Calculated properties

Mo₂TaVSe₈ (molybdenum tantalum vanadium selenide) in Pmm2
functional: r2SCAN
magnetic moment: 0.07 μB per atom

CrNi₃As₂ (chromium nickel arsenide) in Ibam, in the CrPd₃As₂ lattice
functional: PBEsol
magnetic moment: 0.29 μB per atom

Al₄N₂AsSb in P3m1, at a pressure of 20 GPa
functional: PBEsol
V/N: 13.6 Å^3/atom

V₃ZrS₅Te₃ in P3m1, in the ZrMo₃S₅Te₃ lattice
functional: rev-vdW-DF2
average DOS within approximately ±0.4 eV of the Fermi level: 0.681 states/eV per atom
spin polarization near the Fermi level: -14.75 %
maximum site-projected spin moment: 0.692 μB